LAK ΔSCF on r2SCAN geometries gives an In atom (with a share of the trapped electrons; neighbours O at 2.20, 2.23 and 2.25 Å; nearest metal Zn at 2.69 Å; 4.03 Å from the defect) at interstitial H (charge -1; as a hydroxyl; nearest metals Zn at 2.5 Å, Ga at 2.8 Å, In at 2.9 Å, Zn at 3.0 Å and Ga at 3.1 Å) in amorphous InGaZnO₄ quenched at 270 K/ps (remark: not checked against measurements; a learned potential made the glass; metals trap two of the electrons, and in HSE06 such forms are almost never as stable as charge +1; includes a lasting rearrangement of the glass; without the cell's charged background, about 0.2 eV higher per unit of positive charge) an In 3d chemical shift in binding energy, referenced to the average of all In sites in the defect-free film of -0.25 eV.